According to GGA-PBEsol, ordered In0.25Ga0.75P0.5Sb0.5 (P-4m2, #115) (remark: without LO-TO splitting) has a highest-frequency Γ mode without LO–TO splitting of 322 cm⁻¹.